First-principles data

rev-vdW-DF2 gives a bilayer of GaSe-type GaInS2 (S-Ga-In-S from the bottom) on SnSe2 in AbC AccA stacking (stacking listed bottom to top, anions in uppercase, layers strained to a common in-plane lattice constant) (remark: not checked against measurements) a potential step ΔV (upper minus lower vacuum) of -243.6 mV, an interlayer C-mode frequency (rigid-layer approximation) of 13.8 cm^-1 and an out-of-plane rigid-layer mode frequency of 27.5 cm^-1.
HSE06-D3(BJ) on r2SCAN+rVV10 geometries predicts that a bilayer of GaSe-type GaInSe2 (Se-Ga-In-Se from the bottom) midway between AbbA BaaB and AbbA CbbC stacking (atomic planes listed from the bottom, A/B/C for anions and a/b/c for cations) (remark: not checked against measurements) has a potential step ΔV (upper minus lower vacuum) of -490.8 mV.
rev-vdW-DF2 predicts that a bilayer of GaSe-type GaInSe2 (Se-In-Ga-Se from the bottom) on SnSe2 in AbC BccB stacking (stacking listed bottom to top, anions in uppercase, layers strained to a common in-plane lattice constant) (remark: not checked against measurements) has a potential step ΔV (upper minus lower vacuum) of 303.1 mV, an interlayer C-mode frequency (rigid-layer approximation) of 13.4 cm^-1 and an out-of-plane rigid-layer mode frequency of 25.8 cm^-1.
HSE06-D3(BJ) on r2SCAN+rVV10 geometries gives a bilayer of GaSe-type In2SSe (S-In-In-Se from the bottom) on InSe in AbbA AccA stacking (stacking listed bottom to top, anions in uppercase, layers strained to a common in-plane lattice constant) (remark: not checked against measurements) a potential step ΔV (upper minus lower vacuum) of 204.3 mV.
HSE06-D3(BJ) on r2SCAN+rVV10 geometries predicts that a parallel bilayer of CdI2-type ZnBr2 on GaSe in AbbA CaB stacking (sites lettered from the bottom, anions in capitals, strained to a common lattice) (remark: not checked against measurements) has a potential step ΔV (upper minus lower vacuum) of 80.3 mV.
rev-vdW-DF2 predicts that a two-layer stack of CdCl2 atop SnSe2 in antiparallel AbC CbA order (stacking listed bottom to top, anions in uppercase, layers strained to a common in-plane lattice constant) (remark: not checked against measurements) has a potential step ΔV (upper minus lower vacuum) of 42.7 mV.
optB86b-vdW predicts that a bilayer of H-WSTe (Te-W-S from the bottom) on H-WSTe (S-W-Te from the bottom) in AbA BcB stacking (sites lettered from the bottom, anions in capitals) (remark: not checked against measurements) has a potential step ΔV (upper minus lower vacuum) of -17.6 mV, an interlayer C-mode frequency (rigid-layer approximation) of 13.6 cm^-1, an out-of-plane rigid-layer mode frequency of 24.0 cm^-1, a valence band splitting at the K point (top two bands) of 40 meV and an interlayer electrostatic potential difference (top minus bottom, averaged over each layer's atoms) of -13.8 mV.
HSE06-D3(BJ) on r2SCAN+rVV10 geometries predicts that HfSe2 under SnSSe (S-Sn-Se from the bottom), AbC BaC-stacked bilayer (stacking listed bottom to top, anions in uppercase, layers strained to a common in-plane lattice constant) (remark: not checked against measurements) has a potential step ΔV (upper minus lower vacuum) of 234.1 mV.
optB86b-vdW gives a bilayer of GaSe-type Ga2SSe (S-Ga-Ga-Se from the bottom) on H-MoTe2 in AbA BaaB stacking (stacking listed bottom to top, anions in uppercase, layers strained to a common in-plane lattice constant) (remark: not checked against measurements) a potential step ΔV (upper minus lower vacuum) of 251.7 mV, an interlayer C-mode frequency (rigid-layer approximation) of 14.5 cm^-1 and an out-of-plane rigid-layer mode frequency of 26.5 cm^-1.
rev-vdW-DF2 predicts that a bilayer of PtSSe (S-Pt-Se from the bottom) in AbC BaC stacking (atomic planes listed from the bottom, A/B/C for anions and a/b/c for cations) (remark: not checked against measurements) has a potential step ΔV (upper minus lower vacuum) of 1065.9 mV, an interlayer C-mode frequency (rigid-layer approximation) of 20.2 cm^-1 and an out-of-plane rigid-layer mode frequency of 29.5 cm^-1.
HSE06-D3(BJ) on r2SCAN+rVV10 geometries predicts that a bilayer of BiTeCl (Te-Bi-Cl from the bottom) midway between AbC AbC and AbC BcA stacking (sites lettered from the bottom, anions in capitals) (remark: not checked against measurements) has a potential step ΔV (upper minus lower vacuum) of -2072.1 mV.
HSE06-D3(BJ) on r2SCAN+rVV10 geometries gives a bilayer of ZrSSe (Se-Zr-S from the bottom) on HfSe2 in AbC AcB stacking (sites lettered from the bottom, anions in capitals, strained to a common lattice) (remark: not checked against measurements) a potential step ΔV (upper minus lower vacuum) of 100.8 mV.